Calculated properties

MgFe2 in P63/mmc, (10-10) surface, 12.4 Å film by r2SCAN+rVV10 -> calculated band gap 0.0 eV
Fe<sub>2</sub>IrRh<sub>6</sub>(001) surface in C2/m, thickness t = 19.3 Å by r2SCAN+rVV10 -> calculated band gap 0.0 eV